ScHfIr2 (P4/mmm) was studied in SevenNet-l3i5 (machine-learned potential), where its shear modulus (Hill average) equals 25.57 GPa, its Young's modulus (Hill average) equals 73.05 GPa, its elastic constant C11 equals 173.4 GPa, its elastic constant C12 equals 161.9 GPa, its elastic constant C13 equals 163.5 GPa and its elastic constant C33 equals 225.0 GPa.
tetragonal CsRbTe (P4$_2$/mmc, No. 131) was studied in PET-OMAD-S (machine-learned potential), where its shear modulus (Hill average) equals 4.46 GPa, its Young's modulus (Hill average) equals 11.86 GPa, its energy relative to the P4/nmm structure equals 6.84 meV/atom, its Poisson's ratio (Hill average) equals 0.329, its longitudinal speed of sound in a polycrystal equals 2.209 km/s and its transverse speed of sound in a polycrystal equals 1.117 km/s.
Within PET-OMat-S (machine-learned potential), orthorhombic ordered Cd$_{0.25}$Hg$_{0.25}$Zn$_{0.5}$Te (Amm2, No. 38) is found to have a shear modulus (Hill average) of 17.02 GPa, a Young's modulus (Hill average) of 44.39 GPa, a Poisson's ratio (Hill average) of 0.304, a longitudinal speed of sound in a polycrystal of 3.171 km/s, a transverse speed of sound in a polycrystal of 1.682 km/s and an elastic Debye temperature of 174.6 K.
Ba4Zr3PbO12 (Im-3m) was studied in GGA-PBEsol, where its shear modulus (Hill average) equals 88.56 GPa, its Young's modulus (Hill average) equals 222.6 GPa, its elastic constant C11 equals 294.3 GPa, its elastic constant C12 equals 81.93 GPa and its elastic constant C44 equals 78.44 GPa.
Within PET-MAD-S 1.6 (machine-learned potential), cubic PbHg$_3$Te$_4$ (P$\bar{4}$3m, No. 215) is found to have a shear modulus (Hill average) of 4.24 GPa, a Young's modulus (Hill average) of 12.22 GPa, an elastic constant C11 of 41.62 GPa, an elastic constant C12 of 32.52 GPa, an elastic constant C44 of 4.04 GPa and a Poisson's ratio (Hill average) of 0.443.
Within PET-MAD-S 1.6+D3(BJ) (machine-learned potential), trigonal KScS$_2$ (P$\bar{3}$m1, No. 164) is found to have a shear modulus (Hill average) of 34.21 GPa, a Young's modulus (Hill average) of 84.19 GPa, an elastic constant C11 of 104.7 GPa, an elastic constant C12 of 28.47 GPa, an elastic constant C13 of 23.98 GPa and an elastic constant C33 of 106.5 GPa.
Within GGA-PBEsol, tetragonal CdIn$_2$SnAs$_4$ (I$\bar{4}$2m, No. 121) is found to have a shear modulus (Hill average) of 25.19 GPa, a Young's modulus (Hill average) of 65.60 GPa, an elastic constant C11 of 77.11 GPa, an elastic constant C12 of 44.41 GPa, an elastic constant C13 of 44.47 GPa and an elastic constant C33 of 76.11 GPa.
Within SevenNet-0 (machine-learned potential), RbK2TeF (P4/mmm) is found to have a shear modulus (Hill average) of 10.60 GPa, a Young's modulus (Hill average) of 27.58 GPa, an elastic constant C11 of 38.90 GPa, an elastic constant C12 of 16.97 GPa, an elastic constant C13 of 13.80 GPa and an elastic constant C33 of 41.27 GPa.
tetragonal NaKSeO$_4$ (I$\bar{4}$, No. 82) was studied in SevenNet-0 (machine-learned potential), where its shear modulus (Hill average) equals 6.61 GPa, its Young's modulus (Hill average) equals 18.09 GPa, its elastic constant C11 equals 38.14 GPa, its elastic constant C12 equals 18.17 GPa, its elastic constant C13 equals 18.50 GPa and its elastic constant C33 equals 25.08 GPa.
hexagonal Pt$_3$B (P6$_3$22, No. 182) was studied in PET-OMAD-S (machine-learned potential), where its shear modulus (Hill average) equals 22.14 GPa, its Young's modulus (Hill average) equals 64.45 GPa, its elastic constant C11 equals 275.6 GPa, its elastic constant C12 equals 256.0 GPa, its elastic constant C13 equals 217.5 GPa and its elastic constant C33 equals 255.5 GPa.
Within PET-MAD-S 1.6 (machine-learned potential), monoclinic ordered LaZnAl$_{0.5}$Ga$_{0.5}$ (Cm, No. 8) is found to have a shear modulus (Hill average) of 30.06 GPa, a Young's modulus (Hill average) of 74.79 GPa, a highest zone-centre vibration of the computed cell of 245.1 cm⁻¹, an energy of mixing from LaZnAl and LaZnGa in the Imm2 structure of -0.104 meV/atom, a Poisson's ratio (Hill average) of 0.244 and a longitudinal speed of sound in a polycrystal of 3.815 km/s.
tetragonal BeGeSb$_2$ (I$\bar{4}$2d, No. 122) was studied in GGA-PBEsol, where its shear modulus (Hill average) equals 36.69 GPa, its Young's modulus (Hill average) equals 90.85 GPa, its elastic constant C11 equals 93.44 GPa, its elastic constant C12 equals 41.08 GPa, its elastic constant C13 equals 39.13 GPa and its elastic constant C33 equals 94.31 GPa.